Computed values

1. Sc1 Zr4 (C2/m, monoclinic), neutral interstitial hydrogen (H_i), supercell size: 30 atoms, chemical potential limit: Sc-rich: r2SCAN+SOC (remark: doubtful: it includes the strain energy of another functional's geometry) defect formation energy -0.79 eV
2. Co1 Fe2 Mn3 (Cmm2, orthorhombic), (010) slab, 5.9 Å thick: MEAM (force field) surface energy per unit area 1.91 J/m2
3. HfGeO4 (I41/a), As substituting for Ge, 25% As: DFT (LDA) total spin magnetic moment of the cell 1 Bohr magnetons, largest local spin magnetic moment μ_spin 0.285 Bohr magnetons
4. Al2 Cu12 Li1 Mg1 (Imm2, orthorhombic): DFT-PBEsol volume 12.1 A^3/atom